Calculations on CoNiSi2 (P21) (+3.6% biaxial strain in the (010) plane, other dimensions held) with PET-OMat-S (machine-learned potential) yield an E_strain of 35.38 meV per atom and a mean in-plane stress (negative in compression) of 12.87 GPa.
With r2SCAN meta-GGA, we obtain for Magnéli phase W₁₀O₂₉ (applied [001]–[010] shear of +2.4%) (remark: doubtful: the cells may differ in a second way, such as a distortion that only some of them made, so their differences needn't come from the stated change) an E_strain of 0.711 meV per atom.
Calculations on tetragonal TaAs (tantalum monoarsenide) (#109) (applied [110]–[001] shear of +5.4%) with HSEsol yield an E_strain of 14.99 meV per atom and a shear stress component of 5.643 GPa.
With PET-OMat-S (machine-learned potential), we obtain for orthorhombic Al₆Fe₅ (#71) ((010)-plane biaxial strain: +1%, cell clamped out of plane) an E_strain of 2.475 meV per atom and a mean in-plane stress (negative in compression) of 3.056 GPa.